First-principles data

Ga3Au2Pt (space group C2) by PBEsol (remark: doubtful: the cell and its end members may not have kept one structure) => ΔH_mix relative to AuGa (Amm2) and PtGa (Amm2) 15.43 meV/atom